Calculated properties

r2SCAN gives Ti<sub>2</sub>Rh<sub>5</sub>Ge (Pbam) a shear elastic modulus of 108 GPa, a Young's modulus (Y) of 282 GPa, a ν of 0.30, a mass per unit volume of 10.2 g/cm3, a modulus of hydrostatic compression of 237 GPa and a universal anisotropy factor A<sub>U</sub> of 0.36.
r²SCAN+rVV10 predicts that CuGa<sub>6</sub>Sb<sub>7</sub>Te<sub>8</sub>Cl<sub>24</sub> (P-1) has a hole mass along an axis tilted 4° from [110] of 12 m₀ and a hole mass along an axis tilted 8° from [1−10] of 45 m₀.
r²SCAN+rVV10 gives C12H18N2S4 (P21/c) a hole effective mass m<sub>h</sub>* at 13° from [100] of 3.3 m₀, a b-axis hole effective mass of 4.1 m₀ and a hole effective mass at 13° from the normal to the ab plane of 5.0 m₀.
HSE06 gives RbMnHP<sub>3</sub>O<sub>10</sub> (C2/c) a calculated energy gap of 2.62 eV.
r²SCAN+rVV10 gives C14H18N4O2S2Si (C2) a distance between the nearest hydrogen and carbon atoms of 1.08 angstrom, a distance between the nearest nitrogen and carbon atoms of 1.18 angstrom, a distance between the nearest carbon and oxygen atoms of 1.30 angstrom, a distance between the nearest carbon and sulfur atoms of 1.60 angstrom and a distance between the nearest silicon and oxygen atoms of 1.76 angstrom.
HSE06 gives AcHICl (R3m) a calculated energy gap of 4.87 eV.
r²SCAN+rVV10 gives BaRhPdBi<sub>2</sub> (P2<sub>1</sub>/m) a density of electronic states at ε<sub>F</sub> of 0.61 per eV per atom.
r²SCAN+rVV10 predicts that I<sub>2</sub>BrCl (Cmc2<sub>1</sub>) has a magnitude of the Cl quadrupole coupling constant of 66.4 MHz and a highest Cl NQR frequency of 33.2 MHz.